Relaxed structures from a DFT study of these cases:
- a 2-atom Re cluster on bare NiSi(010), in the setting Pnma, whose b is the shortest axis
- a single Re adatom on bare NiSi(010), in the setting Pnma, whose b is the shortest axis
- a 3-atom Re cluster on bare NiSi(010), in the setting Pnma, whose b is the shortest axis

They can include metastable forms and reference structures, such as a clean host or a free molecule. Learned potentials proposed many of the starting structures, and made any amorphous part.

A slab (Ni40ReSi40), relaxed in r2SCAN+rVV10 with the first 32 atoms held:
81
Lattice="10.1792 0 0 0 11.0949 0 0 0 25.1" pbc="T T F"
Si 4.181 0.468 2
Si 9.271 0.468 2
Si 1.636 2.305 2
Si 6.726 2.305 2
Ni 5.048 3.819 2
Ni 10.138 3.819 2
Ni 2.504 4.502 2
Ni 7.593 4.502 2
Si 4.181 6.016 2
Si 9.271 6.016 2
Si 1.636 7.853 2
Si 6.726 7.853 2
Ni 5.048 9.367 2
Ni 10.138 9.367 2
Ni 2.504 10.049 2
Ni 7.593 10.049 2
Ni 2.586 1.046 3.674
Ni 7.676 1.046 3.674
Ni 0.041 1.728 3.674
Ni 5.131 1.728 3.674
Si 3.453 3.242 3.674
Si 8.543 3.242 3.674
Si 0.908 5.079 3.674
Si 5.998 5.079 3.674
Ni 2.586 6.593 3.674
Ni 7.676 6.593 3.674
Ni 0.041 7.276 3.674
Ni 5.131 7.276 3.674
Si 3.453 8.79 3.674
Si 8.543 8.79 3.674
Si 0.908 10.627 3.674
Si 5.998 10.627 3.674
Si 4.184 5.889 5.212
Si 9.273 5.884 5.228
Si 1.633 7.981 5.206
Si 6.723 8.019 5.224
Si 1.627 2.271 5.349
Ni 2.477 4.44 5.331
Ni 2.49 10.11 5.339
Si 4.16 0.563 5.419
Si 9.257 0.555 5.438
Si 6.699 2.197 5.443
Ni 10.112 3.741 5.359
Ni 5.042 3.761 5.367
Ni 7.574 4.405 5.382
Ni 5.004 9.468 5.375
Ni 10.116 9.456 5.373
Ni 7.569 10.138 5.407
Ni 2.592 6.603 6.661
Ni 7.678 6.625 6.682
Ni 0.058 7.251 6.714
Ni 5.118 7.283 6.678
Si 0.9 5.126 6.924
Si 5.969 5.177 6.927
Ni 2.573 1.178 7.047
Si 3.382 8.724 6.972
Si 8.571 8.746 6.968
Si 3.429 3.31 7.134
Ni 0.043 1.718 7.174
Ni 5.084 1.696 7.223
Si 8.618 3.273 7.173
Si 1.148 10.344 7.168
Si 5.88 10.604 7.236
Ni 7.622 1.061 7.268
Ni 7.577 4.84 8.478
Ni 2.455 4.884 8.55
Si 6.659 2.711 8.591
Ni 4.961 4.134 8.556
Ni 10.094 4.199 8.636
Si 4.25 6.371 8.601
Si 9.258 6.417 8.64
Si 6.822 7.573 8.59
Ni 10.134 8.908 8.64
Ni 4.964 8.96 8.568
Ni 7.503 9.786 8.557
Si 1.602 7.144 8.705
Si 9.175 0.139 8.811
Si 1.643 2.696 8.821
Si 3.754 11.058 8.779
Ni 2.413 9.224 8.937
Re 1.299 0.378 9.179

A slab (Ni40ReSi40), relaxed in RPBE with the first 32 atoms held:
81
Lattice="10.1792 0 0 0 11.0949 0 0 0 25.1" pbc="T T F"
Si 4.181 0.468 2
Si 9.271 0.468 2
Si 1.636 2.305 2
Si 6.726 2.305 2
Ni 5.048 3.819 2
Ni 10.138 3.819 2
Ni 2.504 4.502 2
Ni 7.593 4.502 2
Si 4.181 6.016 2
Si 9.271 6.016 2
Si 1.636 7.853 2
Si 6.726 7.853 2
Ni 5.048 9.367 2
Ni 10.138 9.367 2
Ni 2.504 10.049 2
Ni 7.593 10.049 2
Ni 2.586 1.046 3.674
Ni 7.676 1.046 3.674
Ni 0.041 1.728 3.674
Ni 5.131 1.728 3.674
Si 3.453 3.242 3.674
Si 8.543 3.242 3.674
Si 0.908 5.079 3.674
Si 5.998 5.079 3.674
Ni 2.586 6.593 3.674
Ni 7.676 6.593 3.674
Ni 0.041 7.276 3.674
Ni 5.131 7.276 3.674
Si 3.453 8.79 3.674
Si 8.543 8.79 3.674
Si 0.908 10.627 3.674
Si 5.998 10.627 3.674
Si 4.187 5.937 5.312
Si 9.283 5.934 5.327
Si 1.64 7.926 5.311
Si 6.737 7.971 5.316
Si 1.629 2.235 5.427
Ni 10.105 3.741 5.431
Ni 5.033 3.754 5.423
Ni 2.48 4.441 5.406
Ni 7.571 4.411 5.431
Ni 5.014 9.464 5.43
Ni 10.114 9.456 5.446
Ni 2.48 10.115 5.416
Si 4.167 0.601 5.502
Si 9.27 0.595 5.525
Si 6.708 2.164 5.531
Ni 7.567 10.144 5.471
Ni 2.619 6.614 6.881
Ni 7.693 6.621 6.869
Ni 0.075 7.25 6.915
Ni 5.147 7.276 6.864
Si 0.917 5.08 7.069
Si 5.978 5.112 7.072
Si 3.421 8.782 7.099
Si 8.572 8.789 7.116
Ni 2.575 1.187 7.185
Ni 0.036 1.735 7.327
Si 3.451 3.36 7.278
Si 8.59 3.35 7.311
Si 1.123 10.314 7.305
Ni 7.628 1.068 7.422
Ni 5.091 1.669 7.395
Si 5.898 10.534 7.36
Si 6.681 2.69 8.834
Ni 4.964 4.147 8.812
Ni 2.461 4.887 8.812
Ni 7.543 4.888 8.776
Ni 4.974 8.926 8.829
Ni 7.495 9.752 8.807
Ni 10.084 4.223 8.859
Si 4.285 6.409 8.87
Si 9.262 6.458 8.912
Si 6.84 7.501 8.866
Ni 10.11 8.9 8.904
Si 9.158 0.169 9.022
Si 1.662 2.696 9.02
Si 1.586 7.107 8.977
Si 3.79 11.089 8.951
Ni 2.443 9.197 9.142
Re 1.313 0.357 9.35

A slab (Ni40Re2Si40), relaxed in r2SCAN+rVV10 with the first 32 atoms held:
82
Lattice="10.1792 0 0 0 11.0949 0 0 0 25.1" pbc="T T F"
Si 4.181 0.468 2
Si 9.271 0.468 2
Si 1.636 2.305 2
Si 6.726 2.305 2
Ni 5.048 3.819 2
Ni 10.138 3.819 2
Ni 2.504 4.502 2
Ni 7.593 4.502 2
Si 4.181 6.016 2
Si 9.271 6.016 2
Si 1.636 7.853 2
Si 6.726 7.853 2
Ni 5.048 9.367 2
Ni 10.138 9.367 2
Ni 2.504 10.049 2
Ni 7.593 10.049 2
Ni 2.586 1.046 3.674
Ni 7.676 1.046 3.674
Ni 0.041 1.728 3.674
Ni 5.131 1.728 3.674
Si 3.453 3.242 3.674
Si 8.543 3.242 3.674
Si 0.908 5.079 3.674
Si 5.998 5.079 3.674
Ni 2.586 6.593 3.674
Ni 7.676 6.593 3.674
Ni 0.041 7.276 3.674
Ni 5.131 7.276 3.674
Si 3.453 8.79 3.674
Si 8.543 8.79 3.674
Si 0.908 10.627 3.674
Si 5.998 10.627 3.674
Si 1.637 8.006 5.241
Si 6.672 2.304 5.32
Ni 4.999 3.771 5.342
Ni 10.135 3.768 5.342
Si 9.249 5.935 5.266
Si 4.212 5.95 5.282
Si 6.698 7.86 5.26
Ni 7.579 10.08 5.283
Si 4.178 0.541 5.442
Si 9.208 0.586 5.412
Si 1.651 2.22 5.428
Ni 2.511 4.421 5.393
Ni 7.57 4.475 5.355
Ni 5.036 9.409 5.366
Ni 10.118 9.47 5.39
Ni 2.487 10.134 5.42
Ni 2.595 6.613 6.71
Ni 0.105 7.24 6.75
Si 8.543 8.588 6.811
Si 0.88 5.135 6.907
Si 5.982 5.061 6.919
Ni 7.67 6.554 6.906
Ni 5.189 7.236 6.906
Ni 7.498 1.233 7.01
Si 3.474 8.743 6.992
Ni 0.07 1.77 7.093
Si 8.521 3.241 7.1
Ni 5.069 1.686 7.219
Si 6.316 9.935 7.187
Ni 2.584 1.096 7.299
Si 3.609 3.36 7.259
Si 0.932 10.595 7.277
Ni 8.927 10.623 7.561
Si 1.541 2.755 8.539
Ni 2.439 4.847 8.515
Ni 9.998 4.2 8.58
Ni 7.543 4.653 8.579
Si 1.71 7.541 8.634
Si 9.204 6.482 8.736
Ni 2.432 9.745 8.659
Si 4.146 0.094 8.845
Si 6.696 2.512 8.828
Ni 5.061 4.405 8.801
Si 3.902 6.553 8.775
Ni 10.116 8.827 8.765
Ni 4.893 8.885 8.801
Re 7.467 8.516 8.923
Re 6.496 0.085 9.111
Si 6.242 6.494 9.122
Si 8.672 10.353 9.844

A slab (Ni40Re2Si40), relaxed in r2SCAN+rVV10 with the first 32 atoms held:
82
Lattice="10.1792 0 0 0 11.0949 0 0 0 25.1" pbc="T T F"
Si 4.181 0.468 2
Si 9.271 0.468 2
Si 1.636 2.305 2
Si 6.726 2.305 2
Ni 5.048 3.819 2
Ni 10.138 3.819 2
Ni 2.504 4.502 2
Ni 7.593 4.502 2
Si 4.181 6.016 2
Si 9.271 6.016 2
Si 1.636 7.853 2
Si 6.726 7.853 2
Ni 5.048 9.367 2
Ni 10.138 9.367 2
Ni 2.504 10.049 2
Ni 7.593 10.049 2
Ni 2.586 1.046 3.674
Ni 7.676 1.046 3.674
Ni 0.041 1.728 3.674
Ni 5.131 1.728 3.674
Si 3.453 3.242 3.674
Si 8.543 3.242 3.674
Si 0.908 5.079 3.674
Si 5.998 5.079 3.674
Ni 2.586 6.593 3.674
Ni 7.676 6.593 3.674
Ni 0.041 7.276 3.674
Ni 5.131 7.276 3.674
Si 3.453 8.79 3.674
Si 8.543 8.79 3.674
Si 0.908 10.627 3.674
Si 5.998 10.627 3.674
Si 4.179 0.376 5.274
Si 9.28 0.453 5.307
Si 1.57 2.359 5.311
Si 6.726 2.357 5.299
Ni 7.61 4.535 5.344
Ni 10.127 9.342 5.287
Ni 5.043 3.879 5.369
Ni 10.113 3.873 5.409
Ni 2.473 4.525 5.376
Si 4.152 6.087 5.432
Si 9.279 6.075 5.371
Si 1.63 7.786 5.42
Si 6.725 7.841 5.358
Ni 5.024 9.315 5.376
Ni 2.492 9.983 5.358
Ni 7.573 10.022 5.352
Ni 2.561 1.037 6.804
Ni 5.108 1.693 6.838
Ni 7.694 1.055 6.86
Si 0.875 10.581 6.923
Si 3.479 3.218 6.974
Si 8.528 3.207 7.002
Si 6.165 5.019 7.03
Ni 7.752 6.724 7.025
Ni 0.056 7.274 7.022
Si 6.006 10.646 6.971
Ni 0.059 1.598 7.072
Ni 5.154 7.329 7.146
Si 8.7 9.114 7.11
Si 0.815 5.146 7.19
Ni 2.617 6.608 7.154
Si 3.384 8.773 7.166
Ni 2.481 4.431 8.496
Ni 2.372 10.218 8.522
Si 1.843 2.281 8.646
Ni 5.157 3.626 8.561
Ni 10.108 3.594 8.629
Ni 4.826 9.813 8.634
Si 3.918 0.878 8.778
Si 6.36 1.605 8.819
Si 4.15 5.846 8.8
Ni 7.357 10.479 8.807
Ni 9.764 10.481 8.762
Si 0.894 8.566 8.906
Si 8.822 1.502 8.992
Ni 7.626 3.57 9.05
Si 8.98 5.548 9.109
Re 6.493 5.948 9.134
Re 8.766 7.947 9.114
Si 6.395 8.338 9.128

A slab (Ni40Re2Si40), relaxed in r2SCAN+rVV10 with the first 32 atoms held:
82
Lattice="10.1792 0 0 0 11.0949 0 0 0 25.1" pbc="T T F"
Si 4.181 0.468 2
Si 9.271 0.468 2
Si 1.636 2.305 2
Si 6.726 2.305 2
Ni 5.048 3.819 2
Ni 10.138 3.819 2
Ni 2.504 4.502 2
Ni 7.593 4.502 2
Si 4.181 6.016 2
Si 9.271 6.016 2
Si 1.636 7.853 2
Si 6.726 7.853 2
Ni 5.048 9.367 2
Ni 10.138 9.367 2
Ni 2.504 10.049 2
Ni 7.593 10.049 2
Ni 2.586 1.046 3.674
Ni 7.676 1.046 3.674
Ni 0.041 1.728 3.674
Ni 5.131 1.728 3.674
Si 3.453 3.242 3.674
Si 8.543 3.242 3.674
Si 0.908 5.079 3.674
Si 5.998 5.079 3.674
Ni 2.586 6.593 3.674
Ni 7.676 6.593 3.674
Ni 0.041 7.276 3.674
Ni 5.131 7.276 3.674
Si 3.453 8.79 3.674
Si 8.543 8.79 3.674
Si 0.908 10.627 3.674
Si 5.998 10.627 3.674
Si 4.145 0.411 5.296
Si 1.56 2.3 5.282
Si 6.767 2.378 5.293
Ni 5.055 3.878 5.345
Ni 2.49 4.533 5.276
Ni 10.129 9.341 5.321
Si 9.282 0.481 5.358
Ni 10.119 3.849 5.372
Ni 7.559 4.541 5.403
Si 9.249 6.032 5.372
Si 4.157 6.068 5.389
Si 1.624 7.813 5.364
Si 6.729 7.819 5.394
Ni 5.036 9.346 5.366
Ni 2.478 10.019 5.361
Ni 7.626 10.007 5.401
Ni 5.156 1.737 6.761
Si 3.427 3.163 6.794
Ni 2.536 1.052 6.924
Ni 7.744 1.11 6.908
Si 0.887 10.615 6.941
Si 6.016 10.728 6.907
Si 8.536 3.238 7.025
Ni 0.083 1.73 7.085
Ni 2.578 6.618 7.052
Ni 7.662 6.624 7.142
Ni 0.071 7.154 7.079
Ni 5.107 7.301 7.074
Si 3.398 8.785 7.125
Si 8.744 8.788 7.149
Si 1.216 4.567 7.206
Si 5.797 5.111 7.231
Ni 7.61 10.144 8.437
Ni 7.516 4.54 8.511
Si 6.66 8.165 8.48
Ni 4.977 9.653 8.517
Ni 2.446 10.205 8.623
Re 4.984 3.348 8.748
Si 9.291 5.808 8.68
Si 3.916 0.914 8.845
Re 2.318 3.033 8.834
Ni 9.941 3.641 8.779
Si 3.559 5.292 8.836
Si 1.547 8.085 8.75
Ni 10.148 9.884 8.8
Ni 6.126 0.907 8.864
Si 8.847 0.842 8.963
Ni 1.332 5.836 9.044
Si 1.132 0.946 9.139
Si 7.338 2.65 9.497

A slab (Ni40Re2Si40), relaxed in RPBE with the first 32 atoms held:
82
Lattice="10.1792 0 0 0 11.0949 0 0 0 25.1" pbc="T T F"
Si 4.181 0.468 2
Si 9.271 0.468 2
Si 1.636 2.305 2
Si 6.726 2.305 2
Ni 5.048 3.819 2
Ni 10.138 3.819 2
Ni 2.504 4.502 2
Ni 7.593 4.502 2
Si 4.181 6.016 2
Si 9.271 6.016 2
Si 1.636 7.853 2
Si 6.726 7.853 2
Ni 5.048 9.367 2
Ni 10.138 9.367 2
Ni 2.504 10.049 2
Ni 7.593 10.049 2
Ni 2.586 1.046 3.674
Ni 7.676 1.046 3.674
Ni 0.041 1.728 3.674
Ni 5.131 1.728 3.674
Si 3.453 3.242 3.674
Si 8.543 3.242 3.674
Si 0.908 5.079 3.674
Si 5.998 5.079 3.674
Ni 2.586 6.593 3.674
Ni 7.676 6.593 3.674
Ni 0.041 7.276 3.674
Ni 5.131 7.276 3.674
Si 3.453 8.79 3.674
Si 8.543 8.79 3.674
Si 0.908 10.627 3.674
Si 5.998 10.627 3.674
Si 4.157 0.455 5.397
Si 9.285 0.515 5.437
Si 1.579 2.273 5.366
Si 6.766 2.33 5.372
Ni 10.102 3.847 5.441
Ni 5.051 3.87 5.378
Ni 2.485 4.543 5.354
Si 9.247 6.058 5.425
Si 1.629 7.782 5.437
Ni 5.029 9.334 5.447
Ni 10.126 9.346 5.394
Ni 2.48 10.02 5.433
Ni 7.547 4.535 5.456
Si 4.166 6.115 5.478
Si 6.728 7.78 5.493
Ni 7.618 10.003 5.463
Si 3.45 3.222 6.935
Ni 5.176 1.738 6.958
Ni 2.56 1.078 7.102
Ni 7.753 1.116 7.053
Si 0.891 10.596 7.09
Si 6.029 10.676 7.073
Ni 0.085 1.752 7.21
Si 8.521 3.309 7.193
Ni 2.57 6.629 7.186
Ni 0.094 7.077 7.199
Si 1.132 4.58 7.328
Si 5.855 5.018 7.305
Ni 7.686 6.621 7.269
Ni 5.079 7.239 7.323
Si 3.406 8.839 7.277
Si 8.802 8.824 7.311
Si 6.702 8.126 8.702
Ni 7.635 10.141 8.686
Ni 7.505 4.591 8.781
Ni 4.995 9.655 8.775
Si 9.335 5.828 8.929
Si 1.512 8.078 8.942
Ni 2.452 10.222 8.859
Re 2.378 3.17 9.033
Re 4.98 3.375 8.988
Si 3.755 5.484 8.971
Si 3.938 0.919 9.068
Ni 6.187 0.948 9.125
Ni 9.888 3.545 9.082
Ni 10.154 10.004 9.054
Si 8.858 0.943 9.166
Ni 1.414 5.759 9.271
Si 1.18 1.059 9.356
Si 7.34 2.727 9.875

A slab (Ni40Re3Si40), relaxed in r2SCAN+rVV10 with the first 32 atoms held:
83
Lattice="10.1792 0 0 0 11.0949 0 0 0 25.1" pbc="T T F"
Si 4.181 0.468 2
Si 9.271 0.468 2
Si 1.636 2.305 2
Si 6.726 2.305 2
Ni 5.048 3.819 2
Ni 10.138 3.819 2
Ni 2.504 4.502 2
Ni 7.593 4.502 2
Si 4.181 6.016 2
Si 9.271 6.016 2
Si 1.636 7.853 2
Si 6.726 7.853 2
Ni 5.048 9.367 2
Ni 10.138 9.367 2
Ni 2.504 10.049 2
Ni 7.593 10.049 2
Ni 2.586 1.046 3.674
Ni 7.676 1.046 3.674
Ni 0.041 1.728 3.674
Ni 5.131 1.728 3.674
Si 3.453 3.242 3.674
Si 8.543 3.242 3.674
Si 0.908 5.079 3.674
Si 5.998 5.079 3.674
Ni 2.586 6.593 3.674
Ni 7.676 6.593 3.674
Ni 0.041 7.276 3.674
Ni 5.131 7.276 3.674
Si 3.453 8.79 3.674
Si 8.543 8.79 3.674
Si 0.908 10.627 3.674
Si 5.998 10.627 3.674
Si 9.234 0.477 5.346
Si 4.143 5.923 5.263
Si 9.272 5.936 5.273
Si 1.65 7.9 5.287
Si 6.714 7.952 5.263
Ni 2.503 10.087 5.333
Si 4.221 0.526 5.389
Si 1.628 2.242 5.356
Si 6.71 2.229 5.443
Ni 5.032 3.778 5.357
Ni 10.144 3.781 5.354
Ni 2.465 4.433 5.373
Ni 7.584 4.422 5.386
Ni 5.023 9.448 5.399
Ni 10.128 9.411 5.35
Ni 7.551 10.102 5.381
Ni 7.665 6.618 6.796
Ni 0.07 7.243 6.81
Ni 5.103 7.268 6.754
Ni 2.613 6.628 6.912
Si 8.561 8.741 6.917
Ni 2.648 1.042 6.985
Ni 0.057 1.598 6.962
Si 0.924 5.092 7.026
Si 6.005 5.095 6.985
Si 3.382 8.778 6.981
Si 3.427 3.302 7.082
Si 8.773 3.444 7.115
Si 1.044 10.388 7.128
Ni 7.658 1.023 7.204
Ni 5.167 1.714 7.168
Si 5.949 10.61 7.229
Ni 4.997 3.963 8.648
Ni 7.638 4.825 8.614
Si 4.364 6.157 8.629
Ni 4.94 9.083 8.555
Ni 7.457 9.567 8.631
Ni 2.509 4.835 8.745
Si 6.525 7.397 8.727
Ni 10.019 9.001 8.677
Si 8.942 6.876 8.816
Si 9.053 0.021 8.929
Si 6.703 2.578 8.882
Si 1.326 7.023 8.88
Ni 2.255 9.284 8.863
Ni 10.116 4.924 9.043
Re 1.253 0.717 9.064
Re 3.275 2.159 9.178
Re 9.09 2.397 9.152
Si 3.801 10.927 9.179
Si 1.171 3.159 9.733

A slab (Ni40Re3Si40), relaxed in r2SCAN+rVV10 with the first 32 atoms held:
83
Lattice="10.1792 0 0 0 11.0949 0 0 0 25.1" pbc="T T F"
Si 4.181 0.468 2
Si 9.271 0.468 2
Si 1.636 2.305 2
Si 6.726 2.305 2
Ni 5.048 3.819 2
Ni 10.138 3.819 2
Ni 2.504 4.502 2
Ni 7.593 4.502 2
Si 4.181 6.016 2
Si 9.271 6.016 2
Si 1.636 7.853 2
Si 6.726 7.853 2
Ni 5.048 9.367 2
Ni 10.138 9.367 2
Ni 2.504 10.049 2
Ni 7.593 10.049 2
Ni 2.586 1.046 3.674
Ni 7.676 1.046 3.674
Ni 0.041 1.728 3.674
Ni 5.131 1.728 3.674
Si 3.453 3.242 3.674
Si 8.543 3.242 3.674
Si 0.908 5.079 3.674
Si 5.998 5.079 3.674
Ni 2.586 6.593 3.674
Ni 7.676 6.593 3.674
Ni 0.041 7.276 3.674
Ni 5.131 7.276 3.674
Si 3.453 8.79 3.674
Si 8.543 8.79 3.674
Si 0.908 10.627 3.674
Si 5.998 10.627 3.674
Si 4.201 0.424 5.29
Si 9.255 0.369 5.267
Si 1.642 2.389 5.272
Si 6.689 2.396 5.269
Si 1.609 7.85 5.342
Ni 5.046 9.329 5.339
Ni 5.009 3.89 5.377
Ni 10.132 3.894 5.383
Ni 2.512 4.543 5.36
Ni 7.579 4.542 5.354
Si 4.171 6.088 5.362
Si 9.259 6.089 5.438
Si 6.757 7.788 5.389
Ni 10.096 9.312 5.386
Ni 2.494 10.011 5.352
Ni 7.563 9.964 5.406
Ni 2.616 1.079 6.802
Ni 7.644 1.051 6.77
Ni 0.026 1.712 6.798
Ni 5.16 1.695 6.924
Si 0.922 10.681 6.934
Si 3.47 3.233 7.045
Si 8.552 3.235 6.991
Ni 2.6 6.748 6.981
Ni 5.198 7.267 7
Si 5.912 10.637 7.001
Si 1.141 4.907 7.113
Si 5.974 5.003 7.094
Si 3.594 9.023 7.144
Ni 7.713 6.58 7.154
Ni 0.032 7.289 7.208
Si 8.478 8.766 7.21
Ni 7.49 10.293 8.537
Si 6.94 2.176 8.639
Ni 0.029 3.548 8.594
Ni 9.988 9.763 8.6
Si 9.097 0.84 8.706
Ni 7.557 4.365 8.66
Ni 2.385 10.43 8.672
Si 1.308 1.486 8.8
Ni 5.063 3.478 8.761
Si 3.861 1.284 8.876
Si 9.258 5.756 8.908
Si 1.46 8.287 8.879
Ni 4.8 10.103 8.887
Ni 2.492 3.412 9.062
Re 3.825 7.591 9.091
Re 1.474 5.917 9.166
Re 5.833 6.153 9.193
Si 6.358 8.476 9.213
Si 3.732 5.153 9.773

A slab (Ni40Re3Si40), relaxed in RPBE with the first 32 atoms held:
83
Lattice="10.1792 0 0 0 11.0949 0 0 0 25.1" pbc="T T F"
Si 4.181 0.468 2
Si 9.271 0.468 2
Si 1.636 2.305 2
Si 6.726 2.305 2
Ni 5.048 3.819 2
Ni 10.138 3.819 2
Ni 2.504 4.502 2
Ni 7.593 4.502 2
Si 4.181 6.016 2
Si 9.271 6.016 2
Si 1.636 7.853 2
Si 6.726 7.853 2
Ni 5.048 9.367 2
Ni 10.138 9.367 2
Ni 2.504 10.049 2
Ni 7.593 10.049 2
Ni 2.586 1.046 3.674
Ni 7.676 1.046 3.674
Ni 0.041 1.728 3.674
Ni 5.131 1.728 3.674
Si 3.453 3.242 3.674
Si 8.543 3.242 3.674
Si 0.908 5.079 3.674
Si 5.998 5.079 3.674
Ni 2.586 6.593 3.674
Ni 7.676 6.593 3.674
Ni 0.041 7.276 3.674
Ni 5.131 7.276 3.674
Si 3.453 8.79 3.674
Si 8.543 8.79 3.674
Si 0.908 10.627 3.674
Si 5.998 10.627 3.674
Si 9.278 0.412 5.351
Si 4.196 0.457 5.371
Si 1.636 2.336 5.365
Si 6.686 2.357 5.355
Ni 2.497 4.547 5.437
Ni 7.568 4.555 5.438
Si 4.174 6.135 5.439
Si 1.614 7.793 5.421
Ni 5.042 9.318 5.406
Ni 10.095 9.301 5.444
Ni 2.491 9.996 5.416
Ni 5.01 3.901 5.455
Ni 10.129 3.917 5.478
Si 9.254 6.141 5.524
Si 6.777 7.758 5.474
Ni 7.581 9.964 5.463
Ni 7.673 1.056 6.91
Ni 2.631 1.071 6.993
Ni 0.057 1.691 6.99
Ni 5.153 1.665 7.093
Si 8.548 3.257 7.135
Ni 2.609 6.729 7.124
Ni 5.2 7.297 7.144
Si 0.941 10.613 7.054
Si 5.969 10.576 7.102
Si 3.471 3.264 7.174
Si 5.97 5.007 7.246
Si 1.179 4.769 7.324
Ni 7.724 6.66 7.349
Ni 0.038 7.3 7.337
Si 3.576 9.073 7.278
Si 8.562 8.935 7.423
Si 6.823 2.114 8.827
Ni 7.484 10.425 8.828
Ni 10.122 3.463 8.893
Ni 7.527 4.329 8.882
Ni 10.039 10.089 8.943
Ni 2.405 10.4 8.933
Si 9.02 1.125 9.05
Ni 5.028 3.515 8.972
Si 3.858 1.33 9.138
Si 1.28 1.381 9.076
Si 9.221 5.775 9.089
Ni 4.834 10.193 9.052
Ni 2.458 3.382 9.247
Si 1.338 8.356 9.209
Re 1.438 5.973 9.338
Re 3.765 7.639 9.258
Re 5.797 6.181 9.38
Si 6.374 8.509 9.371
Si 3.682 5.19 10.006
